DFT results

Q: What does the learned potential PET-OMATPES give for monoclinic NaYbSi2O6 [C2/c, No. 15]?
A: The ΔE_MLIP (lowest alternative structure found minus the crystal, each at its MLIP-relaxed geometry) is 118 meV/atom.

Q: What does the learned potential PET-OMATPES give for Cs2NiO2 [I4/mmm]?
A: The ΔE_MLIP (lowest alternative structure found minus the crystal, each at its MLIP-relaxed geometry) is 35 meV/atom.

Q: What does the learned potential PET-OMATPES give for tetragonal NpIr2Ge2 [P4/nmm, No. 129]?
A: The ΔE_MLIP (lowest alternative structure found minus the crystal, each at its MLIP-relaxed geometry) is 34 meV/atom.

Task: estimate the the learned potential PET-OMATPES result for rhombohedral Mn3Cr2O8 [R-3m, No. 166].
Answer: ΔE_MLIP (lowest alternative structure found minus the crystal, each at its MLIP-relaxed geometry) -153 meV/atom

Q: What does the learned potential PET-OMATPES give for rhombohedral LaCo3 [R-3m, No. 166]?
A: The ΔE_MLIP (lowest alternative structure found minus the crystal, each at its MLIP-relaxed geometry) is -73 meV/atom.

Q: What does the learned potential PET-OMATPES give for orthorhombic USi (uranium monosilicide) [Pnma, No. 62]?
A: The ΔE_MLIP (lowest alternative structure found minus the crystal, each at its MLIP-relaxed geometry) is 8 meV/atom.

Task: estimate the the learned potential PET-MAD result for In2AlI7 [P1].
Answer: ΔE_MLIP (lowest alternative structure found minus the crystal, each at its MLIP-relaxed geometry) -23 meV/atom

Task: estimate the the learned potential PET-MAD result for triclinic PtXeF6 [P-1, No. 2].
Answer: ΔE_MLIP (lowest alternative structure found minus the crystal, each at its MLIP-relaxed geometry) 21 meV/atom

Q: What does the learned potential PET-OMATPES give for monoclinic V2O2(CO3) [C2/c, No. 15]?
A: The ΔE_MLIP (lowest alternative structure found minus the crystal, each at its MLIP-relaxed geometry) is 68 meV/atom.

Task: estimate the the learned potential PET-MAD result for cubic IrGaAl [F-43m, No. 216].
Answer: ΔE_MLIP (lowest alternative structure found minus the crystal, each at its MLIP-relaxed geometry) -59 meV/atom

Q: What does the learned potential PET-MAD give for orthorhombic BaRh4P4 [Cmmm, No. 65]?
A: The ΔE_MLIP (lowest alternative structure found minus the crystal, each at its MLIP-relaxed geometry) is 40 meV/atom.

Q: What does the learned potential PET-MAD give for monoclinic AuXeF3 [Cm, No. 8]?
A: The ΔE_MLIP (lowest alternative structure found minus the crystal, each at its MLIP-relaxed geometry) is -135 meV/atom.